Calculated properties

monoclinic Sn<sub>3</sub>Pb<sub>3</sub>STe<sub>5</sub> (space group Cm, #8), -2.4% biaxial strain in the (001) plane, other dimensions held
functional: GGA-PBEsol
mean biaxial stress (tension positive): -3.381 GPa

tetragonal RaCrS<sub>2</sub> (space group P4/nmm, #129), +4.5% biaxial strain in the (001) plane, other dimensions held
functional: HISS
max. atomic spin moment m<sub>s</sub>: 3.518 Bohr magnetons